| formula | symmetry | case | method | remark | work function [eV] | measured |
|---|---|---|---|---|---|---|
| S$_{2}$Ta | - | nanosheet | DFT-LDA | - | 5.40 | - |
| CrB-type GeY(0 1 0) surface | - | d$_{slab}$ = 10.8 Å | DFT (PBEsol) | - | 2.61 | - |
| beta-Sn(1 1 0) surface | I4$_{1}$/amd | d$_{slab}$ = 8.2 Å | DFT (PBE) | - | 4.35 | Sn (I41/amd): work function = 4.43 eV (contact potential difference) |
| PtNi3Al4 | P4/mmm | (110) surface, 10.2 Å film | r2SCAN+rVV10 | - | 4.91 | - |
| MoRe$_{2}$Ti(1 1 0) surface | Fm$\bar{3}$m | d$_{slab}$ = 8.8 Å | r2SCAN+SOC | - | 4.80 | - |
| CuO(1 0 1) surface | P4$_{2}$/mmc | d$_{slab}$ = 10.0 Å | DFT-LDA | - | 5.72 | CuO (tenorite, C2/c): work function = 5.3 eV |
| TiSSe | P3m1 | sheet, 3 layers | DFT-LDA | doubtful | 5.79 | - |
| ordered W$_{0.4}$Mo$_{0.6}$ | - | film, in (100) orientation,, approx. thickness: 13 Å, orientation: {211} (parent cubic basis), substitution: Co for outermost Mo | DFT (PBE) | - | 4.83 | - |
| ordered LiMg$_{0.5}$Cd$_{0.5}$(1 1 0) surface | Fm$\bar{3}$m | d$_{slab}$ = 4.7 Å | DFT (PBE) | - | 3.16 | - |
| NV(10$\bar{1}$0) surface | P6$_{3}$/mmc | d$_{slab}$ = 9.5 Å | DFT-LDA | - | 4.61 | NV (Fm-3m): work function = 3.56 eV |
| CoFe | - | (010) film, about 8 Å thick ({110} on the underlying cubic axes), with Mn for the outermost Fe | DFT (PBEsol) | - | 4.94 | - |
| C$_{2}$Pa(0 0 1) surface | I4/mmm | d$_{slab}$ = 6.1 Å | DFT (PBEsol) | - | 4.32 | - |